Calculated properties

* PbSnS₃ (space group R3m, No. 160), In on the Pb site, doped with 14.3% indium, biaxially strained by +0.8% in the ordered crystal's own (0001) plane: rev-vdW-DF2 DOS within ~0.4 eV of EF 0.217 states/eV per atom
* SnGeO4 (space group Pmn21): rigid-ion Morse (force field) atomic volume 10.6 Å^3/atom